With r²SCAN+rVV10, we obtain for a gain peak (mostly the Sb-H stretch of SbH2 bonded to Si) in the infrared difference spectrum (after less before, reacting groups only, field normal to the surface, 20 cm-1 line width) of the step SbH3(g) → SbH2* + H* (at two bonded surface atoms (bare Si and bare Si)) on otherwise H-covered Si(110) (1.3 nm² cell) (remark: the product may have lower forms) a harmonic frequency of 1920 cm-1.